DFT results

PET-MAD-S 1.6 (machine-learned potential) gives the (11-20) facet of AgCu in #166 (d_slab = 8.3 Å) a surface energy of 1.24 J/m2.
DFT (r2SCAN) gives the (10-11) facet of Hf3N2 in #167 (d_slab = 4.6 Å) a surface energy of 2.34 J/m2.
MS-B86bl gives the (110) facet of Sr2P in #227 (d_slab = 11.0 Å) (remark: doubtful: it includes the strain energy of another functional's geometry) a surface energy of 0.62 J/m2.
DFT (r2SCAN) predicts that the (010) surface of BaAg in Pnma (9.7 Å film) has a surface energy of 0.49 J/m2.